{"formula": "FeTaSe4", "sg": "Pmn2_1", "xc": "r2SCAN+rVV10", "density of states at the Fermi energy [per eV per atom]": 0.18}
{"formula": "La4YSb5", "sg": "I4/m", "xc": "r2SCAN+rVV10", "Fermi-level DOS including spin-orbit effects [per eV per atom]": 0.11}